At the PBE level, Bi₂TiAlO₆ (space group P4/mmm) shows a density of states at the Fermi energy of 0.309 states/eV per atom. According to Stillinger-Weber (force field), ordered Cd₀.₃₇₅Zn₀.₆₂₅S (space group P3m1) has a bulk modulus B0 of 82 GPa. Experiment gives unstrained CuGaSe2 (I-42d) a band gap of 1.68 eV (bulk). At the PBEsol level, chalcopyrite CuGaSe2 (space group I-42d) (+1.6% biaxial strain in the (001) plane) (remark: doubtful: the gap is so narrow that the bands may be crossed or inverted) shows a calculated smallest direct gap of 0.022 eV. At the LDA level, CoNiSi (space group P6₃/mmc) (at the lattice parameters of PdNiSi) shows a calculated VBM–CBM gap of 0.0 eV.